First-principles data

Compound & Symmetry & Case & Method & Calculated largest gap near EF [eV] & Calculated HOMO-LUMO gap [eV] \\
\hline
ordered Hg0.6Zn0.4Se0.4Te0.6 & No. 8 & neutral Te-site vacancy (site 3 of 3), 30-atom cell & vdW-DF-cx & 0.766 & 0.766 \\
In2GaAl3Sb6 & No. 25 & - & HSE06 & 1.116 & 1.116 \\